Relaxed structures from a DFT study of Al at the Σ5 (310)[001] symmetric tilt grain boundary in bcc W

They can include metastable forms and reference structures, such as a clean host or a free molecule. Learned potentials proposed many of the starting structures, and made any amorphous part.

A bicrystal and its third vector (AlW129), relaxed in r2SCAN:
130
Lattice="7.9225 5.0106 0.0036 -7.9225 5.0106 -0.009 0.0212 -0.0142 26.667" pbc="T T T"
W -6.34 4.467 -0.006
W -3.17 4.47 -0.004
W -0.001 4.465 -0.004
W 3.167 4.472 0
W 6.338 4.469 0.008
W 0.376 1.502 1.227
W -4.376 6.512 1.22
W -1.207 6.513 1.228
W 1.959 6.513 1.23
W 5.129 6.512 1.229
W -4.452 3.509 2.146
W -1.284 3.509 2.145
W 1.885 3.508 2.15
W 5.055 3.508 2.158
W 0.302 8.52 2.153
W -6.029 5.495 3.154
W -2.86 5.496 3.168
W 0.308 5.495 3.163
W 3.478 5.495 3.165
W 6.647 5.495 3.165
W -2.858 2.507 4.173
W 0.31 2.508 4.176
W 3.48 2.507 4.176
W -1.273 7.518 4.177
W 1.896 7.519 4.179
W -4.446 4.508 5.163
W -1.278 4.506 5.16
W 1.891 4.508 5.168
W 5.061 4.506 5.174
W 0.307 9.516 5.17
W -1.274 1.497 6.16
W 1.895 1.497 6.16
W -2.86 6.512 6.177
W 0.307 6.508 6.161
W 3.478 6.509 6.163
W -2.858 3.505 7.171
W 0.309 3.503 7.177
W 3.481 3.5 7.168
W -1.275 8.514 7.174
W 1.894 8.515 7.18
W 0.309 0.495 8.176
W -4.447 5.506 8.172
W -1.279 5.507 8.17
W 1.888 5.506 8.169
W 5.064 5.511 8.17
W -1.274 2.496 9.161
W 1.892 2.486 9.157
W -2.856 7.519 9.207
W 0.312 7.499 9.163
W 3.483 7.511 9.164
W 3.454 4.533 10.129
W -6.03 4.515 10.175
W -2.857 4.507 10.174
W 0.3 4.521 10.173
W 6.654 4.52 10.18
W 0.306 1.493 11.194
W -4.46 6.492 11.178
W -1.283 6.493 11.193
W 1.888 6.508 11.189
W 5.054 6.47 11.205
W -4.38 3.492 12.095
W -1.198 3.484 12.098
W 1.988 3.509 12.088
Al 5.048 3.54 12.054
W 0.363 8.498 12.101
W -6.315 5.518 13.329
W -3.144 5.519 13.314
W 0.008 5.534 13.339
W 3.191 5.543 13.345
W 6.349 5.508 13.369
W 1.224 3.471 14.547
W -5.093 3.48 14.559
W -1.929 3.482 14.556
W 4.43 3.456 14.564
W -0.324 8.487 14.574
W -0.271 1.469 15.467
W -5.016 6.487 15.455
W -1.842 6.478 15.48
W 1.327 6.477 15.478
W 4.496 6.484 15.482
W -6.609 4.495 16.49
W -3.442 4.495 16.49
W -0.267 4.492 16.488
W 2.913 4.484 16.474
W 6.064 4.486 16.501
W -1.857 2.468 17.501
W 1.315 2.472 17.504
W -3.44 7.479 17.503
W -0.272 7.478 17.51
W 2.897 7.475 17.504
W -0.268 0.472 18.487
W -5.021 5.482 18.482
W -1.854 5.48 18.494
W 1.316 5.482 18.493
W 4.487 5.48 18.491
W -3.44 3.478 19.487
W -0.27 3.479 19.485
W 2.899 3.479 19.485
W -1.856 8.488 19.491
W 1.313 8.491 19.492
W -1.854 1.47 20.5
W 1.315 1.47 20.504
W -3.438 6.48 20.504
W -0.269 6.48 20.504
W 2.899 6.481 20.505
W -5.02 4.48 21.499
W -1.851 4.479 21.499
W 1.319 4.478 21.498
W 4.487 4.479 21.501
W -0.266 9.49 21.501
W -3.44 2.48 22.487
W -0.27 2.48 22.486
W 2.898 2.481 22.49
W -1.855 7.491 22.49
W 1.314 7.49 22.489
W -6.606 5.468 23.493
W -3.437 5.468 23.503
W -0.267 5.468 23.503
W 2.901 5.468 23.503
W 6.07 5.468 23.502
W -5.013 3.481 24.514
W -1.843 3.481 24.514
W 1.325 3.481 24.517
W 4.494 3.481 24.527
W -0.258 8.492 24.518
W -0.336 1.473 25.435
W -5.089 6.486 25.431
W -1.92 6.486 25.438
W 1.249 6.485 25.437
W 4.418 6.485 25.438
